Calculated properties

Crystal  Space group  Case  Method  Remark  Result
cubic Y2O3  Ia-3  Al on Y's site next to a vacancy of Y, charge -3, C1 symmetry, local vibrational mode: the highest of 2 found about its light atoms, mainly a stretch of O-Al  r²SCAN  its lab check passed, but had no case like this  harmonic frequency 748 1/cm; harmonic LVM frequency with one ¹⁶O located 1.77 Å from the defect Al replaced by ¹⁸O 722 1/cm
an isolated pair of neutral Ti and Au atoms  -  lowest electronic state found, relative to the separate atoms  scalar-relativistic PBE0  not checked against measurements  interaction potential at an internuclear distance of 2.2 Å -2.115 eV
polar orthorhombic (Pca21) ZrO2 with Gd on 3.12% of the cation sites and Nb on 3.12% of the cation sites  -  zero external stress, one Zr30GdNbO64 SQS supercell, one domain, index 1 for the long axis and 3 for the polar axis, pointing along P relative to fluorite  LDA  not checked against measurements  d33 piezoelectric coefficient -3.7 pm/V; d31 piezoelectric coefficient -1.0 pm/V; d32 piezoelectric coefficient -2.8 pm/V; d15 piezoelectric coefficient -2.1 pm/V; d24 piezoelectric coefficient 9.5 pm/V; effective piezoelectric coefficient d33,f of a clamped film along c -5.04 pm/V
gas-phase reaction Y(guan)3 → Y(guan)2 + guan  -  guan: N,N'-diisopropyl-2-dimethylamidoguanidinato  PBE0-D3(BJ)  -  Y-N bond length to the leaving ligand in the reactant 2.367 angstrom; total Wiberg-Mayer bond order to the leaving ligand 0.86; Bader charge of the leaving ligand in the reactant -0.74 e; De (frozen fragment geometries) 560 kJ/mol
Mg solute at the Cu(111)∥BLG coincidence-lattice interface  -  substituting on the most compressed Cu site, one solute atom per 0.66 nm², matched at 12:13 surface cells, rotated by 16.1°, graphene strained by -1.5% and -1.5%  r2SCAN+rVV10  not checked against measurements; an idealized interface, with no sites tried inside the graphene  segregation energy from substitutional solution in bulk copper (negative when the solute is bound) -0.01 eV
Al2O3  -  recoiling Al atom, corundum structure, bonded to 6 O, 190-atom cell at 0 K, kicked along [1 -0.81 -0.19 -0.49], 39° from pointing at a bonded neighbour, on a line that passes 0.7 Å from the Al atom 3.1 Å ahead, one trajectory after a recoil of 56.3 eV  RPBE on r2SCAN geometries  not checked against measurements  stored energy of the relaxed damage 7.52 eV
wurtzite ZnO  P63mc  As on Zn's site, charge +1, no free-carrier scattering, 1e20 defects/cm³  PBEsol (partly with r2SCAN force constants) + T-matrix and Boltzmann transport  the same calculation in r2SCAN missed its lab check on dopants that give free carriers; the defect's scattering is probably a little low; the longest shear waves are probably too slow; rough, as an atom is too loosely held to be harmonic; rough, as it relaxed to another structure than r2SCAN's; that move may be an artifact of one k-point  mean phonon relaxation rate due to defect scattering at 0.5 THz 8.6 ns⁻¹; mean phonon relaxation rate due to defect scattering at 1 THz 220 ns⁻¹
gas-phase reaction [Zn(OSiMe3)2]2 → 2 Zn(OSiMe3)2  -  -  PBE0-D3(BJ)  not checked against measurements  298 K dissociation enthalpy 165.8 kJ/mol; ΔS(298 K, 1 bar) for the reaction 233 J/(mol K)
atomic bromine adsorbed on HfN(100) exposing both Hf and N atoms  -  -  rev-vdW-DF2  the program warned about an electronic state  ΔZPVE on adsorption 0.02 eV; net QTAIM charge on the adsorbate -0.70 e; adsorbate-induced work function change, one adsorbate per 1.03 nm² 0.80 eV; highest-frequency harmonic mode of the adsorbate 161 1/cm
HfZrO4  Pc  Sr_Hf–H_i complex, polar orthorhombic phase, Hf and Zr in alternate (001) planes, charge -3, C1 symmetry, atom: the defect's H, with 1 Zr, 1 Hf, 4 O and 1 Sr as neighbours  r²SCAN  -  largest principal self-force constant with all other atoms frozen 7.90 eV/Å²; middle eigenvalue of the on-site force-constant matrix with all other atoms held fixed 5.56 eV/Å²; on-site force constant along the softest direction (all other atoms fixed) 4.46 eV/Å²; decrease in harmonic zero-point energy on replacing hydrogen with deuterium 68 meV
aqueous-phase deprotonation [In(H2O)6]³⁺ → [In(OH)(H2O)5]²⁺ + H⁺  -  -  ωB97M-V/C-PCM//B3LYP-D4 with no outer waters and a literature proton hydration energy  the same calculation in ωB97M-V/SMD missed its lab check  acid ionization constant (pK_a) at 25 °C -9.0
bare RuAl(110)  -  Si atom (bonded to 2 Cl, and to 2 Ru of the surface) of intact adsorbed SiCl2, coverage 1.00 per nm²  RPBE ΔSCF on r2SCAN+rVV10 geometries  its lab check passed, but had no case like this; at best metastable, as a reacted form is lower  binding energy of the Si 2p3/2 photoemission line (zero at the Fermi level, calibrated using one measured line) 100.07 eV